Computed values

When Co(i) migration in c-BN (path: the lowest for long-range travel, charge 0) is calculated with r2SCAN meta-GGA (remark: a rival form or path lies close; it may have changed its form; not checked against measurements), the migration energy at +1% strain under uniaxial stress along [110], most favorable orientation is 0.838 eV.
When gaseous Ni(CO)(CNMe) (name: carbonyl(methyl isocyanide)nickel) is calculated with ωB97X-D3(BJ), the shortest Ni–C bond length (central atom to ligand) is 1.740 angstrom, the largest Ni–C separation between centre and ligand is 1.851 angstrom and the C–Ni–C interatomic angle is 176 degrees.